Computed values

pseudomorphic nickel on palladium (100) | rev-vdW-DF2 (remark: the same calculation in r2SCAN+rVV10 missed its lab check on wetting) | ΔE per atom for adding monolayer 1 from unstrained bulk metal (< 0 for wetting) 0.34 eV | ΔE_f (ML 2) per atom vs. unstrained bulk metal 0.05 eV | ΔE_f (ML 3) per atom vs. unstrained bulk metal 0.13 eV | energy per unit area to cover the bare substrate with one monolayer taken from the bulk metal 0.71 J m⁻² | energy per atom to bury the first monolayer beneath the top substrate layer -0.39 eV
Si(100)-(2×1):H with one H on each dimer atom, etch step Cl2(g) → Cl (on a further Si) + Cl (on the site's own Si and its neighbour Si), with the surface's Si-Si parted (the first reaction of Cl2 near the Si-H end group's bond of (*Si)2(*SiH)SiH), simulation cell with a 1.18 nm² cross-section parallel to the surface | transition-state theory on rev-vdW-DF2//r2SCAN+rVV10 (remark: r2SCAN+rVV10 missed its lab check on barriers; another bond may react more easily) | log10(rate/s⁻¹) per free site, from the gas at 1 Torr and 25 °C 2.4 | log10(rate/s⁻¹) per free site, from the gas at 1 Torr and 250 °C 2.6 | log10(rate/s⁻¹) per free site, from the gas at 1 Torr and 600 °C 2.9 | common logarithm of the elementary-step rate constant in s⁻¹ at 25 °C, referenced to the adsorbed state 7.8 | common logarithm of the elementary-step rate constant in s⁻¹ at 250 °C, referenced to the adsorbed state 9.8 | common logarithm of the elementary-step rate constant in s⁻¹ at 600 °C, referenced to the adsorbed state 10.9
a 5-layer stack of WS2 in AbA BaB AcA BaB AbA stacking, sites lettered from the bottom, anions in capitals | r2SCAN+rVV10 | lattice constant set equal to that of the freestanding monolayer 3.173 Å
gaseous SnMe3(NHMe), name: trimethyl(methylamido)tin | ωB97M-V//ωB97X-D3(BJ) | energy change of the cation on relaxation from the neutral geometry -0.67 eV
AsB in No. 216, hexagonal stacking band of 4 layers on (111), both interfaces combined, period 53 Å | HSE06 on r2SCAN geometries (remark: not checked against measurements) | calculated band gap of the perfect crystal 1.827 eV
amorphous In-Ga-Zn oxide (In:Ga:Zn = 10:1:1), O atom (bonded to 3 In at 2.10 to 2.11 Å), defect-free, quenched sample 3 | LAK on r2SCAN geometries (remark: such values missed their lab check; a learned potential made the glass) | oxygen-17 quadrupolar coupling C_Q -4.47 MHz
CH2NC adsorbed on Mo(110) | rev-vdW-DF2 | smallest bond length between C of the adsorbate and Mo of the surface 2.09 Å | smallest bond length between N of the adsorbate and Mo of the surface 2.16 Å | longest intra-adsorbate C-N bond length 1.42 Å | d_C–H of the adsorbed species 1.10 Å
zinc-blende SiGe in F-43m, B on Ge's site next to a vacancy of Si, an ordered alloy, in its lowest form at each charge | DFT (r2SCAN) (remark: not checked against measurements) | V_rel (q = 0) -22.4 Å³ | minimum dE_f/dε over defect orientations for biaxial tensile strain in the (001) plane, charge state 0 126 meV/% | maximum dE_f/dε over defect orientations for biaxial tensile strain in the (001) plane, charge state 0 206 meV/% | lowest slope of formation energy vs. tensile strain among defect orientations, uniaxial stress along [110], charge 0 24 meV/% | highest slope of formation energy vs. tensile strain among defect orientations, uniaxial stress along [110], charge 0 175 meV/%
low-density amorphous InGaZnO₄ (5.53 g/cm³), Ga atom (bonded to 4 O at 1.77 to 1.92 Å), quenched structure 2, no defects | LAK on r2SCAN geometries (remark: such values missed their lab check; a learned potential made the glass) | nuclear quadrupole coupling constant C_Q of ⁷¹Ga 21.2 MHz
amorphous In-Ga-Zn oxide (In:Ga:Zn = 1:3:2), O atom (bonded to 1 In and 2 Ga; 3.03 Å from the defect) at an O vacancy holding one H (charge -1; as H on metal; the missing O was bonded to 2 In and 1 Ga; nearest metals Ga at 1.8 Å, In at 1.8 Å, In at 2.0 Å, Ga at 3.2 Å and Ga at 3.2 Å) | DFT (r2SCAN) (remark: not checked against measurements; a learned potential made the glass; it may ionize in a larger cell; metals trap two of the electrons, and in HSE06 such forms are almost never as stable as charge +1; without the cell's charged background, about 0.2 eV higher per unit of positive charge; with the core hole its sign may differ) | initial-state contribution to the O 1s binding energy shift from the average over O atoms in the defect-free film -0.10 eV | initial-state O 1s core-level binding energy shift relative to the same atom in the defect-free structure -0.23 eV
hydroxyl-terminated monoclinic-phase ZrO₂(001) carrying 7.5 bridging OH groups per nm², etch step *Zr + *OH + HF(g) → *Zr-F + H2O(g) (HF turning OH into H2O), simulation cell with a 1.07 nm² cross-section parallel to the surface | rev-vdW-DF2//r2SCAN+rVV10 (remark: not checked against measurements; a better way to the gas may need less) | highest overall barrier between any state and a later state, with the desorption step counted 0.50 eV
beta-N₄Si₃, oxygen atom occupying a nitrogen lattice site, charge -2, spin 1/2, on the N site with 3 Si at a mean 1.74 Å, about C1 symmetry, nucleus: N with 3 Si at 1.73 to 1.78 Å, 1.78 Å from the atom with the most spin | hybrid DFT (HSE06) (remark: this charge is never the stable one) | p contribution to the site's PAW-sphere spin magnetisation 0.024 electrons
NiAl in Pm-3m, interstitial B | PBEsol + defect scattering theory (remark: not checked against measurements) | specific residual resistivity (dilute limit) 6.63 μΩ cm per at.%
P42/nmc tetragonal HfO₂ containing 12.5% scandium and 12.5% niobium on the metal sites, zero stress, one Hf₂₄Sc₄Nb₄O₆₄ special quasirandom structure (SQS) | r2SCAN+rVV10 | effective coordination of O atoms 3.2 | average length of bonds to O 2.108 Å
SiO₂-covered Si(110), Si atom (bonded to 4 Si at 2.35 to 2.37 Å; 3.3 Å from the defect's centre; 4.6 Å into the Si from the interface) at interstitial H (charge +1; 1.4 Å into the Si from the interface) in a stack | PBEsol ΔSCF on HSE06 geometries (remark: atoms' shifts narrowly missed their lab check; one small model of the interface; the frozen core made Si's shifts 12% too large in test molecules) | Si 2p core-level shift relative to the same atom in the defect-free structure 0.39 eV | Si 2p initial-state shift referenced to the same atom without the defect 0.39 eV | Si 2p ΔBE, final-state part (with defect minus without, same atom) 0.00 eV
ZnO (P63mc) with Al on 2.08% of the Zn sites (8.8×10²⁰ cm⁻³), periodic array of neutral dopants, at the undoped r2SCAN lattice, no spin-orbit coupling | TASK on r2SCAN geometries (remark: the same calculation in HSE06 missed its lab check) | calculated dopant-induced band-gap change ΔE_g between host-derived band edges -0.026 eV
α-cristobalite SiO₂(101) surface with 4.9 single silanol groups per nm², intact adsorbed AlH3(NEtMe2), surface coverage 0.61 nm⁻² | r2SCAN on r2SCAN+rVV10 geometries | adsorbate-induced VL shift vs. the surface before adsorption -0.61 eV
gas-phase dissociative ionization e⁻ + NEtMe2 → CH3N(CH2)CH2CH3⁺ + H + 2 e⁻, parent molecule: ethyldimethylamine | CCSD(T)//ωB97X-D3(BJ) | reaction threshold energy from thermochemistry at 0 K 9.26 eV
an isolated pair of neutral H and N atoms, lowest electronic state found, relative to the separate atoms | scalar-relativistic ωB97M-V (remark: not checked against measurements) | interatomic potential at 0.6 Å 7.384 eV | interatomic potential at 0.7 Å 1.203 eV | interatomic potential at 0.8 Å -1.843 eV | interatomic potential at 0.9 Å -3.209 eV
aqueous [Pt(OH)₃(H₂O)₃]⁺/[Pt(OH)₃(H₂O)]⁻ redox couple (2 e⁻, 2 H₂O released on reduction) | DLPNO-CCSD(T)/CBS//B3LYP-D4 plus ωB97M-V/SMD solvation with no outer waters and a literature proton hydration energy (remark: the same calculation in ωB97M-V/SMD missed its lab check; the method's mean absolute error on like measurements is 0.29 V) | E° vs SHE 0.68 V
AlAs, vacancy on the Al sublattice, net charge -3 per defect, number density 1 x 10^20/cm^3, scattering by free charge carriers excluded | PBEsol (partly with r2SCAN force constants) + T-matrix and Boltzmann transport (remark: the same calculation in r2SCAN missed its lab check on dopants that give free carriers; the defect's scattering is probably a little low; the change in the bonds probably reaches beyond the atoms calculated; a lower structure may have been missed; this charge state may not be the stable one) | phonon thermal conductivity at room temperature with mean free paths limited to 20 nm by boundary scattering 5.29 W/m-K | phonon thermal conductivity at room temperature with mean free paths limited to 100 nm by boundary scattering 9.36 W/m-K | phonon thermal conductivity at room temperature with mean free paths limited to 1000 nm by boundary scattering 15.4 W/m-K
gas-phase dissociative ionization e⁻ + Mo(cod)(CO)3 → Mo(CO)3 + cod⁺ + 2 e⁻, cod: 1,5-cyclooctadiene | B2GP-PLYP-D3(BJ)//ωB97X-D3(BJ) (remark: not checked against measurements) | reaction threshold energy from thermochemistry at 0 K 11.09 eV
gaseous TiCpH3, name: (cyclopentadienyl)trihydridotitanium | ωB97M-V//ωB97X-D3(BJ) | Ti-centred 3d character of the orbital holding the additional electron in the structurally relaxed anion 90 % | C-centred 2p character of the orbital holding the additional electron in the structurally relaxed anion 5 % | r.m.s. radius of the attached electron's orbital in the geometry-optimised anion 1.2 Å
the reaction SiH2Cl* → SiHCl* + H* on Rh(211) | rev-vdW-DF2 (remark: not checked against measurements; a bond is so stretched that an adsorbate may be little more than its pieces) | energy of reaction with all species adsorbed separately -0.46 eV
Hf₀.₅Zr₀.₅O₂ in the tetragonal P42/nmc structure with Sr replacing 6.25% of the cations, charge-balanced by vacancies on 3.12% of the O sites, coherent with the (001) plane of the polar phase at -2% biaxial strain, in its own most stable orientation, one SQS supercell (Hf₁₅Zr₁₅Sr₂O₆₂) | r2SCAN+rVV10 (remark: not checked against measurements; the tetragonal cell is distorted, and is tetragonal only on average) | ε_∞ (mean) 4.80
reaction Ta((CH3)3CN)(N(CH3)2)(NH2)* → Ta((CH3)3CN)(NH2)* + N(CH3)2* on N-terminated ε-TaN(10-11) | rev-vdW-DF2 | Ta–N distance in the transition state, breaking bond 3.02 Å | modulus of the imaginary harmonic frequency of the transition structure on a rigid slab 72 cm-1 | net charge on the adsorbate at the saddle point (Bader partitioning) -0.14 e | change in forward activation energy on including zero-point energy -0.02 eV
orthorhombic Hf0.5Zr0.5O2 between TiN(111) electrodes with 5.6 more O per nm², O atom (bonded to 1 Ti at 1.92 Å and 2 Zr at 2.01 to 2.07 Å; 1.9 Å into the orthorhombic Hf0.5Zr0.5O2 from the electrode's outer plane that the polarization points away from) in a stack | r2SCAN ΔSCF (remark: atoms' shifts narrowly missed their lab check; one small model of the interface; the oxide has a head-to-head domain wall; the oxide's binding energies are probably too high) | E_B(O 1s) relative to E_F, calibrated to one measured peak 530.33 eV
gas-phase ligand-exchange reaction SiH(CH₃)₃ + BH₃ → SiH₂(CH₃)₂ + BH₂CH₃ | ωB97X-D3(BJ) | r_Si–H (new bond in product 1) 1.49 Å | MBO(Si–H) for the new bond in the first product 0.95 | q_Hirshfeld(Si) in product 1 0.34 e | new B–C bond length in the second product 1.56 Å | Mayer bond order (MBO) of the newly formed B–C bond in the second product 1.16 | Hirshfeld charge at the B center of the second product 0.18 e
clean TiN(100), reaction Ru(EtCp)(dmpd) → Ru(EtCp)* + dmpd* (Ru(EtCp)(dmpd) = (2,4-dimethylpentadienyl)(ethylcyclopentadienyl)ruthenium) at a full inhibitor layer of acetic acid (bound by AcOH → C2H3O2* + ½ H2; 5.6 per nm²), less one molecule per cell,, lateral cell area 1.78 nm², under 10 Pa of gas | transition-state theory on r2SCAN+rVV10 (remark: not checked against measurements; a product has no bond to the surface, and might desorb; from a constrained structure, not a true saddle; with estimated vibrations) | log10(r_net / s⁻¹) per site at 150 °C, competing reactions neglected -26.7 | log10(r_net / s⁻¹) per site at 250 °C, competing reactions neglected -21.8 | log10(r_net / s⁻¹) per site at 350 °C, competing reactions neglected -18.6
otherwise H-covered (0001) surface of 4H-SiC, reaction SiH3* → SiH2* + H* (decomposition of an adsorbed fragment; the group's H moves to a surface Si atom that is two bonds from its site) at two neighbouring top atoms (Si-SiH3 and bare Si), cell cross-section 0.98 nm² parallel to the surface | r2SCAN+rVV10 | zero-point correction to the activation barrier -0.10 eV | ΔE_ZPE of the reaction -0.02 eV
gas-phase dissociative electron attachment e⁻ + CuCp(SMe2) → Cu(SMe2)⁻ (as loosely held pieces) + Cp | PBE0-D3(BJ)//ωB97X-D3(BJ) (remark: not checked against measurements; a ground state's spin is unsure) | reaction threshold energy from thermochemistry at 0 K 2.46 eV
gas-phase reaction RhCl2 → RhCl + Cl | PBE0-D3(BJ) (remark: not checked against measurements; spin-orbit coupling is treated only roughly) | bond dissociation enthalpy at 298 K 316.5 kJ/mol | ΔS(298 K, 1 bar) for the reaction 123 J/(mol K)